## monolayer MoSeS stacked on monolayer Bi$_{2}$Se$_{3}$
r2SCAN+rVV10 with HSE06 band edges results
electron barrier from the lower sheet into the upper: 1.116 eV

## monolayer Cu$_{2}$WS$_{4}$ stacked on monolayer Bi$_{2}$Se$_{3}$
r2SCAN+rVV10 with HSE06 band edges results
electron barrier from the lower sheet into the upper: 1.608 eV

## monolayer BiTeCl stacked on monolayer PtO$_{2}$
r2SCAN+rVV10 with HSE06 band edges results
electron barrier from the lower sheet into the upper: -1.119 eV

## monolayer In2Se3-tet stacked on monolayer Bi$_{2}$Se$_{3}$
r2SCAN+rVV10 with HSE06 band edges results
remark: unreliable, as it has next to no gap
electron barrier from the lower sheet into the upper: 1.489 eV

## monolayer BiTeCl stacked on monolayer GaSe
r2SCAN+rVV10 with HSE06 band edges results
electron barrier from the lower sheet into the upper: -2.467 eV

## monolayer WTe$_{2}$ stacked on monolayer Mo$_{x}$W$_{1-x}$Te$_{2}$ (x = 0.75)
r2SCAN+rVV10 with HSE06 band edges results
remark: this method missed its lab check
electron barrier from the lower sheet into the upper: 0.049 eV

## monolayer GeBi$_{2}$Te$_{4}$ stacked on monolayer Bi$_{2}$Te$_{2}$Se
r2SCAN+rVV10 with HSE06 band edges results
electron barrier from the lower sheet into the upper: 0.290 eV

## HfSe3 on BiITe
r2SCAN+rVV10 with HSE06 band edges results
electron barrier from the lower sheet into the upper: 0.095 eV

## monolayer GaS stacked on monolayer BiBrTe
r2SCAN+rVV10 with HSE06 band edges results
electron barrier from the lower sheet into the upper: 1.097 eV

## monolayer CdI$_{2}$ stacked on monolayer Bi$_{2}$Te$_{2}$S
r2SCAN+rVV10 with HSE06 band edges results
electron barrier from the lower sheet into the upper: 1.455 eV

## monolayer antimonene stacked on monolayer BiTeI
r2SCAN+rVV10 with HSE06 band edges results
remark: unreliable, as it has next to no gap
electron barrier from the lower sheet into the upper: 1.868 eV

## monolayer PbBi$_{2}$Te$_{4}$ stacked on monolayer BiClTe
r2SCAN+rVV10 with HSE06 band edges results
electron barrier from the lower sheet into the upper: -0.528 eV